DFT results

tetragonal Sc₂V₂GeSi [P4mm] by DFT-LDA → density of electronic states g(E) within roughly 0.4 eV on either side of the Fermi level 0.878 states/eV per atom, max. atomic spin moment m_s 0.000 Bohr magnetons
hexagonal AlB₂ (aluminum diboride) [P6/mmm], Ga replacing B, on 1 of 48 sublattice sites by optB88-vdW → density of electronic states g(E) within roughly 0.4 eV on either side of the Fermi level 0.126 states/eV per atom
HfGe [Fm-3m], Si substituting for Ge, 1 in 16 by DFT (PBEsol) → density of electronic states g(E) within roughly 0.4 eV on either side of the Fermi level 0.266 states/eV per atom
orthorhombic Sr₂Ga₃ [Fdd2] by HSEsol → density of electronic states g(E) within roughly 0.4 eV on either side of the Fermi level 0.414 states/eV per atom
orthorhombic Co₅CuAl₆ [Cmmm], Mn replacing Co (site 3 of 3), doped with 20% manganese by r2SCAN meta-GGA → density of electronic states g(E) within roughly 0.4 eV on either side of the Fermi level 0.493 states/eV per atom, spin polarization near the Fermi level -4.42 %, total spin moment per cell 4.65 Bohr magnetons, max. atomic spin moment m_s 2.817 Bohr magnetons
Mn4BeSn7 [Imm2], far pair by SOGGA → density of electronic states g(E) within roughly 0.4 eV on either side of the Fermi level 0.581 states/eV per atom, spin polarization near the Fermi level -23.43 %, max. atomic spin moment m_s 2.287 Bohr magnetons
Fe5Pt3 [Cmmm], neutral Fe-on-Pt antisite (next to 8 Fe and 4 Pt), 32-atom cell by r2SCAN+rVV10 → density of electronic states g(E) within roughly 0.4 eV on either side of the Fermi level 0.698 states/eV per atom, spin polarization near the Fermi level -62.89 %, total spin moment per cell 67.77 Bohr magnetons, max. atomic spin moment m_s 3.185 Bohr magnetons
tetragonal Hf₂NbPd₉ [P4/mmm] by r2SCAN meta-GGA → density of electronic states g(E) within roughly 0.4 eV on either side of the Fermi level 0.728 states/eV per atom
tetragonal CaNiSi₃ [I4mm], neutral antisite Ni on the Ca sublattice, 25-atom supercell by DFT-LDA → density of electronic states g(E) within roughly 0.4 eV on either side of the Fermi level 0.337 states/eV per atom
tetragonal KTiF₂Cl₂ [P4/mmm], neutral K-site vacancy, 24-atom supercell by HSE06 hybrid DFT → density of electronic states g(E) within roughly 0.4 eV on either side of the Fermi level 0.173 states/eV per atom, spin polarization near the Fermi level 100 %, total spin moment per cell 3 Bohr magnetons, max. atomic spin moment m_s 0.591 Bohr magnetons
tetragonal ZrNi₂Si₂ [I4/mmm], Ga replacing Si, doped with 25% gallium by r2SCAN+rVV10 → density of electronic states g(E) within roughly 0.4 eV on either side of the Fermi level 0.640 states/eV per atom
Sr2ZnAl3 [Cm], Ba substituting for Sr (site 2 of 2), 1 in 8 by HSE06 hybrid DFT → density of electronic states g(E) within roughly 0.4 eV on either side of the Fermi level 0.379 states/eV per atom
tetragonal HgFeC₄N₄S₄ [I4̄], neutral antisite C on the N sublattice, 28-atom supercell by HSE06 hybrid DFT → density of electronic states g(E) within roughly 0.4 eV on either side of the Fermi level 0.004 states/eV per atom, total spin moment per cell 9 Bohr magnetons, max. atomic spin moment m_s 3.733 Bohr magnetons
L21 VNi₂Al, Fe replacing Ni, on 1 of 16 sublattice sites by DFT (PBEsol) → density of electronic states g(E) within roughly 0.4 eV on either side of the Fermi level 1.055 states/eV per atom, spin polarization near the Fermi level 0.95 %, total spin moment per cell 0.730 Bohr magnetons, max. atomic spin moment m_s 0.621 Bohr magnetons
trigonal Ni₂AuIn₂ [P3m1] by r2SCAN+SOC → density of electronic states g(E) within roughly 0.4 eV on either side of the Fermi level 0.540 states/eV per atom
tetragonal ZrRuPdGa [I4̄m2], neutral antisite Ru on the Zr sublattice, 32-atom supercell by DFT (PBEsol) → density of electronic states g(E) within roughly 0.4 eV on either side of the Fermi level 0.464 states/eV per atom
trigonal Pd₂Si (palladium silicide) [P31m], Au replacing Pd (4-fold site), on 1 of 18 sublattice sites by HSE06 hybrid DFT → density of electronic states g(E) within roughly 0.4 eV on either side of the Fermi level 0.138 states/eV per atom
monoclinic YCuAs₂ [C2/m], neutral antisite Cu on the Y sublattice, 32-atom supercell by HSE06 hybrid DFT → density of electronic states g(E) within roughly 0.4 eV on either side of the Fermi level 0.206 states/eV per atom
Mo4BSi [P4/mcc] by r2SCAN meta-GGA → density of electronic states g(E) within roughly 0.4 eV on either side of the Fermi level 0.667 states/eV per atom
C15 TaV2 [Fd-3m], Mg substituting for Ta, 1 in 8 by TM → density of electronic states g(E) within roughly 0.4 eV on either side of the Fermi level 1.201 states/eV per atom
tetragonal TaCuGe₂ [P4/nmm] by HSE06 hybrid DFT → density of electronic states g(E) within roughly 0.4 eV on either side of the Fermi level 0.207 states/eV per atom
Fe3IrAl4 [P4/mmm] by DFT (PBEsol) → density of electronic states g(E) within roughly 0.4 eV on either side of the Fermi level 0.895 states/eV per atom, spin polarization near the Fermi level -50.20 %, max. atomic spin moment m_s 0.791 Bohr magnetons
orthorhombic MoRu₄Ni₃ [Pmm2], Co replacing Ru (next to 4 Mo, 4 Ni and 4 Ru), on 1 of 16 sublattice sites by rev-vdW-DF2 → density of electronic states g(E) within roughly 0.4 eV on either side of the Fermi level 1.208 states/eV per atom
Ir3Pt [I4/mmm], Cu substituting for Pt, 1 in 8 by r2SCAN meta-GGA → density of electronic states g(E) within roughly 0.4 eV on either side of the Fermi level 1.038 states/eV per atom
orthorhombic Ru₃CoNi₂Al₆ [Amm2] by r2SCAN+SOC (remark: doubtful) → density of electronic states g(E) within roughly 0.4 eV on either side of the Fermi level 0.406 states/eV per atom
BaCu2Si [R-3m], neutral Si-on-Cu antisite, 32-atom cell by r2SCAN+SOC → density of electronic states g(E) within roughly 0.4 eV on either side of the Fermi level 0.380 states/eV per atom
monoclinic Cd₆MgMnS₄Se₄ [P2/m] by vdW-DF2 → density of electronic states g(E) within roughly 0.4 eV on either side of the Fermi level 0.142 states/eV per atom, spin polarization near the Fermi level 52.75 %, max. atomic spin moment m_s 4.163 Bohr magnetons, formation energy referenced to the R3̄m phases of Cd₃MnS₂Se₂ and Cd₃MgS₂Se₂ -2.844 meV per atom
hcp Ru [P63/mmc], As substituting for Ru, 1 in 36 by optPBE-vdW → density of electronic states g(E) within roughly 0.4 eV on either side of the Fermi level 0.865 states/eV per atom
hexagonal Sc₃Pd₂Zn₃ [P6̄2m], neutral Pd self-interstitial, 24-atom supercell by vdW-DF-cx → density of electronic states g(E) within roughly 0.4 eV on either side of the Fermi level 0.692 states/eV per atom
Ba2Au3InGa4 [P-4m2], neutral Ga-on-Au antisite (4-fold site), 30-atom cell by BEEF-vdW → density of electronic states g(E) within roughly 0.4 eV on either side of the Fermi level 0.488 states/eV per atom
tetragonal Nb₂MoZn [P4/mmm], Cu replacing Zn, doped with 10% copper by DFT (PBEsol) → density of electronic states g(E) within roughly 0.4 eV on either side of the Fermi level 0.583 states/eV per atom
tetragonal Ti₂In₅ [P4/mbm], Zr replacing Ti, doped with 12.5% zirconium by WC → density of electronic states g(E) within roughly 0.4 eV on either side of the Fermi level 0.670 states/eV per atom